Task: estimate the PBEsol result for a neutral Tl-on-K antisite defect in orthorhombic K₂TlCl₃ [Immm, No. 71] (30-atom supercell, elemental reference states).
Answer: E_form 2.1 eV

Q: What does HSE06 give for a neutral Sr-on-In antisite (site 3 of 4) in SrMg2In9 [P4/mmm] (24-atom cell, from the pure elements) (remark: doubtful: it includes the strain energy of another functional's geometry)?
A: The E_form is -0.4 eV.

Q: What does LDA give for a neutral K vacancy in K2MgCl2I2 [I4/mmm] (35-atom cell, from the pure elements) (remark: doubtful: it includes the strain energy of another functional's geometry)?
A: The E_form is 4.8 eV.

Task: estimate the PBEsol result for a neutral missing Ni atom in hexagonal Ni₃Zn₄ [P6₃/m, No. 176] (Ni-rich limit, 28-atom supercell).
Answer: E_form 1.1 eV

Task: estimate the PBEsol result for a neutral Ta vacancy (site 2 of 2) in Ca3TaO6 [R-3] (40-atom cell, from the pure elements).
Answer: E_form 10.9 eV

Q: What does r2SCAN give for a neutral Mg vacancy (site 2 of 5) in CaMg14Hf [P4/mmm] (32-atom cell, from the pure elements)?
A: The E_form is 0.9 eV.

Task: estimate the SevenNet-0 (machine-learned potential) result for a neutral missing Ni atom in cubic ZrNi₄Cu [F4̄3m, No. 216] (24-atom supercell, elemental reference states).
Answer: E_form 1.1 eV

Task: estimate the HSE06 result for a neutral missing Cd atom in tetragonal ordered Mg₀.₂₅Cd₀.₂₅Zn₀.₅O [I4̄2m, No. 121] (32-atom supercell, elemental reference states) (remark: doubtful: the cell, or its vacuum, may be too small for this result).
Answer: E_form 5.0 eV

Task: estimate the HSE06 result for a neutral Ga vacancy (site 1 of 7) in Ga7BAs4Sb4 [P1] (32-atom cell, from the pure elements) (remark: doubtful: it includes the strain energy of another functional's geometry).
Answer: E_form 2.4 eV

Task: estimate the r2SCAN result for a neutral missing Ni atom in tetragonal PtNi₄ [I4/m, No. 87] (Ni-rich limit, 30-atom supercell).
Answer: E_form 1.3 eV

Task: estimate the PBEsol result for a neutral Cu-on-Si antisite defect (3-fold site) in orthorhombic CaLa₂Cu₄Si₄ [Immm, No. 71] (33-atom supercell, elemental reference states).
Answer: E_form 1.5 eV

Q: What does HSE06 give for a neutral Ga vacancy (12-fold site) in LaCu4Ga6 [P-6m2] (33-atom cell, from the pure elements) (remark: doubtful: it includes the strain energy of another functional's geometry)?
A: The E_form is 0.6 eV.